Within hybrid DFT (HSE06), FeIr4Mg3 in P4/mmm is found to have a formation energy from the elements of -0.38 eV/atom.